Simulation summary

Compound	Case	Method	Remark	Result
amorphous oxide with a metal composition of In:Ga:Zn = 2:1:3	O atom (bonded to 4 Zn; 2.40 Å from the defect) at interstitial H (charge -1; as H on metal; nearest metals Zn at 1.9 Å, In at 1.9 Å, Zn at 2.1 Å, Zn at 2.2 Å and In at 3.4 Å)	LAK on r2SCAN geometries	such values missed their lab check; a learned potential made the glass; usually not the lowest form at this charge; includes a lasting rearrangement of the glass	¹⁷O C_Q 2.00 MHz
amorphous Ga-Zn oxide (Ga:Zn = 2:1)	O atom (bonded to 3 Ga; 2.87 Å from the defect) at an O vacancy holding two H (charge 0; as two H on metals; the missing O was bonded to 2 Ga and 1 Zn; nearest metals Ga at 2.0 Å, Zn at 2.0 Å, Ga at 2.3 Å, Ga at 3.2 Å and Ga at 3.2 Å)	LAK on r2SCAN geometries	such values missed their lab check; a learned potential made the glass	¹⁷O C_Q 2.19 MHz
amorphous indium zinc oxide with an atomic In:Zn ratio of 1:1	O atom (bonded to 3 In and 1 Zn; 3.06 Å from the defect) at an O vacancy holding one H (charge +1; as H on metal; the missing O was bonded to 2 In and 2 Zn; nearest metals Zn at 1.9 Å, In at 2.1 Å, Zn at 2.6 Å, In at 3.0 Å and In at 3.6 Å)	HSE06 on r2SCAN geometries	such values missed their lab check; a learned potential made the glass	¹⁷O C_Q -2.00 MHz
amorphous indium zinc oxide with an atomic In:Zn ratio of 1:3	O atom (bonded to 1 In and 3 Zn; 2.59 Å from the defect) at an O vacancy with one H 3.4 Å away (charge -1; as H on metal; the missing O was bonded to 3 In and 1 Zn; the metals nearest to the vacant site are In at 1.7 Å, Zn at 2.0 Å, Zn at 2.2 Å, Zn at 2.7 Å and Zn at 3.0 Å)	r2SCAN	such values missed their lab check; a learned potential made the glass; it may ionize in a larger cell; metals trap two of the electrons, and in HSE06 such forms are almost never as stable as charge +1	¹⁷O C_Q 3.57 MHz; asymmetry parameter of the nuclear quadrupole interaction 0.34